Task: estimate the PBEsol on rescaled r2SCAN geometries result for the bound B–vacancy pair, with the vacancy on the Mo site, in moly disilicide (I4/mmm, #139) (remark: not checked against measurements).
Answer: log10 of the vacancies per host atom needed to trap half of the B (100 °C) -9.1, log10 of the vacancies per host atom needed to trap half of the B (400 °C) -5.5 and log10 of the vacancies per host atom needed to trap half of the B (800 °C) -3.8

Task: estimate the CCSD(T)//ωB97X-D3(BJ) result for the gas-phase dissociative ionization e⁻ + Mg(NMe2)2 → Mg(NMe2)⁺ + NMe2 + 2 e⁻ (remark: not checked against measurements; a ground state's spin is unsure).
Answer: thermochemical threshold energy at 0 K 9.95 eV

Task: estimate the r2SCAN+rVV10 on rescaled PBEsol geometries result for brittle cleavage along a (0001) sheet of Bi solutes occupying Co lattice sites in cobalt metal (P6₃/mmc, #194) (4.78 Bi atoms/nm² (1 per 4 primitive surface cells), charge-neutral supercell, cleaved between atomic layers 1.98 Å apart) (remark: not checked against measurements).
Answer: relaxed work of separation (both faces together) 1.892 J/m²

Q: What does r2SCAN+rVV10//rev-vdW-DF2 give for NbCl₅ adsorbed on the N(CH₃)₂-precovered Si-terminated NbSi₂(101̄2) surface (3.3 N(CH₃)₂/nm²) (A = 1.53 nm²) (remark: the same calculation in rev-vdW-DF2 missed its lab check on clean surfaces; the layer rearranges into a higher form than its reference, and a lower one may exist; it may split as it lands; the search may have missed a lower arrangement of the layer)?
A: The change in adsorption energy from the clean surface (positive if weaker) is 0.98 eV.

Q: What does LDA give for calcium- and hafnium-codoped wurtzite Al₀.₇₅Sc₀.₂₅N, with 4.17% and 4.17% of cation sites occupied, respectively (stress-free, single Al₃₂Sc₁₂Hf₂Ca₂N₄₈ special quasirandom structure, collective polarization reversal through the hexagonal-BN-like intermediate) (remark: the same calculation in r2SCAN+rVV10 missed its lab check; real films switch at far lower fields)?
A: The intrinsic coercive field from the path's steepest slope (forward) is 10.3 MV/cm and the intrinsic coercive field from the path's steepest slope (backward) is 8.4 MV/cm.

Q: What does ωB97X-D3(BJ) give for the transition state of the gas-phase protolysis Ni(EtCp)2 + CH3OH → Ni(CH3O)(EtCp) + EtCpH (triplet path; EtCpH: 1-ethylcyclopentadiene)?
A: The magnitude of the imaginary frequency is 790 cm-1, the total Hirshfeld charge on the first reactant's atoms is 0.13 e and the net spin population on the first reactant's atoms is 1.91.

Q: What does DD-PBE0 give for Cl on O's site in amorphous In-Ga-Zn oxide (In:Ga:Zn = 2:1:1) (at an O site originally bonded to In at 2.02 Å, In at 2.06 Å, In at 2.12 Å) (remark: a learned potential made the glass; not checked against measurements; one site in one model)?
A: The reaction energy of filling the O vacancy (negative if favourable) (from ½Cl2, charge 0 when empty and +1 when filled, Fermi level at the conduction band minimum) is -0.47 eV.

Q: What does PBEsol on rescaled r2SCAN geometries give for a freestanding [101̄0]-oriented nanowire, 0.92 nm in diameter, of Al₃Ir (P6₃/mmc, #194) (32 atoms/cell, cell formula Al₂₄Ir₈) (remark: not checked against measurements; partly reconstructed from the ideal cut)?
A: The excess energy over the bulk crystal (0 K) is 0.746 eV/atom and the excess energy per nominal surface area (0 K) is 1.80 J/m².

Q: What does harmonic transition-state theory on r2SCAN+rVV10//rev-vdW-DF2 give for the reaction Ni(iPr-amd)2* → Ni(CH3CH(CH2)NC(CH3)NCH(CH3)CH3)(iPr-amd)* + H* on Al/Ni-terminated NiAl(110) precovered with 0.6 iPr-amd per nm² (1.64 nm² cell, iPr-amd: N,N'-diisopropylacetamidinate) (remark: the same calculation in rev-vdW-DF2 missed its lab check on clean surfaces' barriers; the layer rearranges into a higher form than its reference, and a lower one may exist; may be too fast, as any rise to the separated fragments isn't counted)?
A: The log10 of the forward rate constant in s⁻¹ (200 °C) is 4.5, the log10 of the forward rate constant in s⁻¹ (300 °C) is 6.0 and the log10 of the forward rate constant in s⁻¹ (400 °C) is 7.1.

Task: estimate the LDA result for zinc blende AlN with Be on 12.5% of the cation sites and Ge on 12.5% of the cation sites (stress-free, one quasi-random Al36Be6Ge6N48 cell) (remark: not checked against measurements).
Answer: energy relative to the wurtzite phase 4.7 meV per formula unit

Q: What does harmonic transition-state theory on optB88-vdW//rev-vdW-DF2 give for the reaction RuCp2* → Ru(cyclo[CCHCHCHCH])(Cp)* + H* on Ru(10-15) precovered with 11.8 H per nm² (A = 1.69 nm²) (remark: the same calculation in rev-vdW-DF2 missed its lab check on clean surfaces' barriers; may be too fast, as any rise to the separated fragments isn't counted)?
A: The log10 of the reaction probability per collision from the gas (300 °C, if the layer doesn't block it) is 0.0.

Task: estimate the PBEsol ΔSCF on r2SCAN+rVV10 geometries result for a C atom (in C4H13N2O3Si; bonded to 2 H, N and O) of the adsorbed product of the step O-SiH(NMe2)2* + O3 → O-SiH(NMe2)(NMeCH2-OOOH)* (earlier: SiH(NMe2)3 binds at O-H and loses NMe2 as HNMe2) on α-cristobalite SiO2(101) with 4.9 single silanols per nm² (coverage 0.61 per nm²) (remark: not checked against measurements; the product may have lower forms).
Answer: core-level C 1s binding-energy shift (relative to C bonded to 3 H and N in gaseous SiH(NMe2)3) 1.74 eV

Task: estimate the DD-r2SCAN result for the vacancy-H pair (V_Si–Hᵢ) in beta-trisilicon tetranitride (net spin moment: 0 μB for charge -1, 1 μB for charge -2, metastable defect configuration for charge -2) (remark: a lower electronic state was found; one charge is never the lowest (negative U); one vibration describes it poorly; such values missed their lab check).
Answer: Huang Rhys factor (charge -1, from the geometry of charge -2) 27, effective phonon energy (charge -1, along the -1/-2 configuration coordinate) 91 meV, Huang Rhys factor (charge -2, from the geometry of charge -1) 96 and effective phonon energy (charge -2, along the -1/-2 configuration coordinate) 34 meV

Task: estimate the PBEsol ΔSCF on r2SCAN+rVV10 geometries result for a C atom (bonded to 3 H and C, and to Hf of the surface) of intact adsorbed AlMe2(OiPr) on fluorinated monoclinic HfO2(-111), with 18.3 F per nm² (coverage 0.76 per nm²) (remark: its lab check passed, but had no case like this; the surface is metastable, as it has a lower form; a bond of the surface opens).
Answer: core-level C 1s binding energy (from the vacuum level of the adsorbate-free surface, calibrated to one measured line) 292.22 eV

Q: What does HISS give for interstitial F near the interface of amorphous HfO2 on amorphous InGaZn4O7 (1.9 Å into the amorphous HfO2 from interface 1, bonded to 3 Hf at charge +1, bonded to 4 Hf at charge -1, Fermi level at the VBM of amorphous InGaZn4O7, against F2 molecules) (remark: one site in one model; not checked against measurements)?
A: The formation energy (charge -1) is 0.02 eV.

Task: estimate the optB88-vdW on rev-vdW-DF2 geometries result for an ordered monolayer of the phosphonic acid C12H24F3O3P (R-PO(OH)2 → RPO3H* + ½ H2, R = 12,12,12-trifluorododecyl) on bare Rh(111) (3.22 molecules per nm², 1 per cell) (remark: not checked against measurements).
Answer: reaction energy per molecule (from the uncoated surface and the gas, negative if favourable) -2.95 eV

Q: What does HSE06 give for a substitutional Ag dopant in carbon (Fd3̄m, #227) (charge 0, spin 3/2, about Td symmetry, nucleus: C with 4 C at 1.52 to 1.55 Å, 3.93 Å from the atom with the most spin, mean of 12 alike)?
A: The principal ¹³C hyperfine value (smallest in size) is 10.1 MHz, the principal ¹³C hyperfine value (middle in size) is 10.1 MHz, the principal ¹³C hyperfine value (largest in size) is 14.5 MHz and the core-polarization part of the isotropic ¹³C hyperfine coupling is -1.22 MHz.

Task: estimate the r2SCAN+rVV10 result for the reaction CH2* → CH* + H* (decomposition of an adsorbed fragment; the group's H moves to a surface Si atom that is two bonds from its site) bridging the two atoms of one dimer (Si and Si) on otherwise clean silicon (001)-(2×1) surface (surface supercell of 2.36 nm²) (remark: not checked against measurements).
Answer: reaction energy 0.68 eV and reaction energy (to the product, at the best site found) 0.60 eV

Task: estimate the r2SCAN with HSE06 band edges result for a substitutional Na impurity at the Al site in ordered Ga₀.₂₅Al₀.₇₅P (P4̄3m, #215) (ordered alloy, under the most favorable growth conditions for the defect, Δμ_Na = -0.71 eV and Δμ_Al = -1.18 eV relative to the elemental phases) (remark: not checked against measurements).
Answer: formation energy with Fermi level at valence band top (charge +3) 3.40 eV, formation energy with Fermi level at valence band top (charge +1) 2.98 eV, formation energy with Fermi level at valence band top (charge 0) 3.45 eV, formation energy with Fermi level at valence band top (charge -1) 4.06 eV, formation energy with Fermi level at valence band top (charge -2) 5.30 eV and formation energy with Fermi level in mid gap 2.91 eV

Q: What does harmonic transition-state theory on rev-vdW-DF2 give for the dissociation of adsorbed TiBr₄ into adsorbed TiBr₃ and Br on the H-covered, Al-terminated Al₃Ti(110) surface (17.1 H nm⁻²) (A = 1.4 nm²) (remark: this method missed its lab check on clean surfaces' barriers; the layer rearranges into a higher form than its reference, and a lower one may exist; the search may have missed a lower arrangement of the layer; may be too fast, as any rise to the separated fragments isn't counted)?
A: The log10 of the forward rate constant in s⁻¹ (200 °C) is 6.3, the log10 of the forward rate constant in s⁻¹ (300 °C) is 7.4 and the log10 of the forward rate constant in s⁻¹ (400 °C) is 8.2.

Task: estimate the r2SCAN result for an H atom (of a hydroxyl; nearest O at 0.991 and 1.68 Å; its O has Ga at 2.02 Å (which has 5 O), Ga at 2.15 Å (5 O), In at 2.32 Å (6 O)) at interstitial H (charge +1; as a hydroxyl; nearest metals Ga at 2.5 Å, Ga at 2.6 Å, In at 2.8 Å, Ga at 2.8 Å and Ga at 2.8 Å) in indium gallium oxide (amorphous, 1 In per 5 Ga) (remark: such values missed their lab check, which had only other elements; a learned potential made the glass; includes a lasting rearrangement of the glass).
Answer: quadrupole coupling C_Q of ²H 0.215 MHz and field-gradient asymmetry η 0.05

Q: What does HSE06 give for substitutional nitrogen (N_O) near the interface in an amorphous SiO₂-on-InGaZnO₄ stack, both layers amorphous (6.5 Å into the amorphous InGaZnO4 from interface 1, at a site bonded to 1 Ga + 1 In + 1 Zn, Fermi level at the VBM of amorphous InGaZnO4, against N2 molecules and O2 molecules) (remark: one site in one model; not checked against measurements)?
A: The formation energy (charge +2) is 0.14 eV, the formation energy (charge 0) is 4.68 eV and the formation energy (charge -1) is 6.46 eV.

Task: estimate the TASK on r2SCAN+rVV10 geometries result for a shorted capacitor of polar (Pca21) HfO2 (001) between Ti-ended TiN(111) electrodes (10 cation planes thick, rock-salt TiN strained to fit the film, abrupt single-domain model, polarization counted from cubic fluorite) (remark: the same calculation in HSE06 missed its lab check).
Answer: electron barrier (interface that the polarization points away from) 1.55 eV, electron barrier (interface that the polarization points toward) 1.62 eV, hole barrier (interface that the polarization points away from) 4.28 eV and hole barrier (interface that the polarization points toward) 4.22 eV

Task: estimate the r2SCAN+rVV10 on rescaled rev-vdW-DF2 geometries result for outward migration of atomic sulfur at the silicon-terminated (011) surface of IrSi (axes b < a < c, 1.3 S atoms/nm², from its most stable site 2.15 to 4.3 Å deep to that up to 2.15 Å deep) (remark: not checked against measurements; a whole plane shifted sideways, so it may depend on the slab's size).
Answer: overall barrier (without zero-point energy) 1.58 eV

Task: estimate the RPBE ΔSCF on r2SCAN+rVV10 geometries result for a C atom (bonded to 3 H and N; one of 8 alike) of intact adsorbed Ge(NMe2)4 on adsorbate-free Cu (111) facet (surface concentration Γ = 1.14 nm⁻²) (remark: its lab check passed, but had no case like this; the hole is probably overscreened in this small cell).
Answer: core-level C 1s binding energy (from the Fermi level, calibrated to one measured line) 285.79 eV

Q: What does HISS give for an O vacancy plus H close to the interface between orthorhombic-phase Hf₀.₅Zr₀.₅O₂(100) and amorphous Al₂O₃ (in the amorphous Al₂O₃, 0.7 Å away from interface 1) (remark: one site in one model; a metastable level in HSE06; the passivant doesn't stay bonded at the defect; its depth differs with its charge; the same calculation in HSE06 missed its lab check)?
A: The transition level above valence band of orthorhombic Hf0.5Zr0.5O2 (+3/+2) is 4.86 eV.

Q: What does LAK on r2SCAN geometries give for an O atom (bonded to 1 Ga and 3 Zn; 3.63 Å from the defect) at interstitial H (charge +1; as a hydroxyl; nearest metals Ga at 2.3 Å, Ga at 2.3 Å, Zn at 2.4 Å, Ga at 2.7 Å and Zn at 3.0 Å) in gallium zinc oxide (amorphous, 1 Ga per 1 Zn) (remark: such values missed their lab check; a learned potential made the glass; includes a lasting rearrangement of the glass)?
A: The quadrupole coupling C_Q of ¹⁷O is -1.82 MHz.

Q: What does r2SCAN give for polar orthorhombic (Pca21) ZrO2 with C on 1.56% of the anion sites and compensating vacancies on 1.56% of the O sites (stress-free, Zr32CO62 cell) (remark: not checked against measurements)?
A: The Hill bulk modulus is 209 GPa and the Hill shear modulus is 98 GPa.

Q: What does HSE06 give for a substitutional Ni impurity at the Ti site in rutile (titanium(IV) oxide) (charge +2, spin 1, about Cs symmetry, nucleus: Ni with 6 O at 1.85 to 1.87 Å, part of the defect, 1.86 Å from the atom with the most spin) (remark: transition-metal guests' couplings missed their lab check; a lower, rearranged state exists; the ground state is unsure; much of the isotropic part may be the PAW potential's error; the orbital term is left out, and may be large)?
A: The isotropic ⁶¹Ni hyperfine coupling a is 18.0 MHz.

Task: estimate the rev-vdW-DF2 result for an ordered monolayer of the thiol C12H26S (R-SH → RS* + ½ H2, R = dodecyl) on Pd(111) (clean surface) (packing density 4.36 molecules/nm², 2 per supercell) (remark: this kind of calculation missed its lab check; r2SCAN+rVV10's magnetism here may be an artefact).
Answer: monolayer thickness (from the uncoated surface's top atom to the molecules', not counting H) 13.7 Å

Task: estimate the r2SCAN result for antipolar orthorhombic (Pbca) ZrO2 with Ca on 3.12% of the cation sites and W on 3.12% of the cation sites (stress-free, one quasi-random Zr30CaWO64 cell) (remark: not checked against measurements).
Answer: energy relative to the polar Pca21 phase -10.2 meV per formula unit

Q: What does HSE06 give for the Ge-Ge pair (Ge_Y–Ge_Y) in C-type yttrium sesquioxide (charge +1, spin 1/2, on the Y site with 6 O at a mean 2.28 Å and the Y site with 6 O at a mean 2.28 Å, about C1 symmetry, nucleus: O with 1 Ge at 1.85 Å and 3 Y at 2.36 to 2.47 Å, 1.85 Å from the atom with the most spin) (remark: this charge is never the stable one)?
A: The principal ¹⁷O hyperfine value (smallest in size) is -22.3 MHz, the principal ¹⁷O hyperfine value (middle in size) is -22.5 MHz, the principal ¹⁷O hyperfine value (largest in size) is -52.2 MHz and the core-polarization part of the isotropic ¹⁷O hyperfine coupling is 7.48 MHz.